Simulation summary

Crystal; Space group; System; Functional; Remark; Result
monoclinic HfO2; P21/c; F on O's site next to a vacancy of O, on the O site with 4 Hf neighbours at a mean 2.20 Å and the O site with 3 Hf neighbours at a mean 2.08 Å, net spin 1 μB at charge +2 and 0 μB at charge +1, in a metastable form at charge +2; DD-r²SCAN; "the pair isn't bound at some charges; the host also self-traps holes; such barriers missed their lab check, and real ones can be far lower"; "classical hole capture barrier at charge +1 from the configuration coordinate diagram 2.30 eV; ΔE_b for h⁺ capture (Marcus), initial charge state +1 2.05 eV"
beta-gallium oxide; -; substitutional carbon impurity at the oxygen site (C_{O}), on the O site with 3 Ga neighbours at a mean 1.91 Å, net spin 0 μB at charge +4 and 1 μB at charge +3, in a metastable form at charge +4; HISS; "it has rearranged away from the named sites; one charge is never the lowest (negative U); an unsure charge correction; the host also self-traps holes; such barriers missed their lab check, and real ones can be far lower"; "classical hole capture barrier at charge +3 from the configuration coordinate diagram 0.23 eV; ΔE_b for h⁺ capture (Marcus), initial charge state +3 0.22 eV"
zinc blende SiGe; -; substitutional tantalum impurity at the silicon site (Ta_{Si}), an ordered alloy, net spin 1 μB at charge 0 and 2 μB at charge -1; DD-r²SCAN; "from an extrapolated curve; such barriers missed their lab check, and real ones can be far lower"; classical hole capture barrier at charge -1 from the configuration coordinate diagram 2.48 eV
β-silicon nitride; -; substitutional manganese impurity at the silicon site (Mn_{Si}), net spin 2 μB at charge +1 and 3 μB at charge 0; DD-r²SCAN; "from an extrapolated curve; such barriers missed their lab check, and real ones can be far lower"; classical hole capture barrier at charge 0 from the configuration coordinate diagram 0.01 eV
alpha-quartz SiO2; P3221; Hf on Si's site next to a vacancy of O, net spin 0 μB at charge 0 and 1 μB at charge -1; HISS; "the same atoms are lower as another defect; from an extrapolated curve; such barriers missed their lab check, and real ones can be far lower"; classical barrier to electron trapping by the defect in charge state 0, from configuration-coordinate curves 0.00 eV
disilicon dinitride oxide (Si2N2O); Cmc21, orthorhombic; silicon monovacancy (V_{Si}), net spin 1 μB at charge -1 and 0 μB at charge -2, in a metastable form at charge -1; DD-r²SCAN; "one charge is never the lowest (negative U); from an extrapolated curve; such barriers missed their lab check, and real ones can be far lower"; classical hole capture barrier at charge -2 from the configuration coordinate diagram 0.95 eV
cubic indium oxide; -; substitutional lithium impurity at the indium site (Li_{In}), on the In site with 6 O neighbours at a mean 2.19 Å, net spin 1 μB at charge +1 and 0 μB at charge 0; DD-r²SCAN; "the same atoms are lower as another defect; the carrier changes its orbital on the way; such barriers missed their lab check, and real ones can be far lower"; "classical barrier to electron trapping by the defect in charge state +1, from configuration-coordinate curves 0.30 eV; ΔE_b for e⁻ capture (Marcus), initial charge state +1 0.44 eV"
4H-silicon carbide; -; substitutional silver impurity at the silicon site (Ag_{Si}), on the hexagonal site of Si, net spin 3 μB at charge 0 and 2 μB at charge -1; HISS; "the spin is unsure; from an extrapolated curve; such barriers missed their lab check, and real ones can be far lower"; classical barrier to electron trapping by the defect in charge state 0, from configuration-coordinate curves 2.03 eV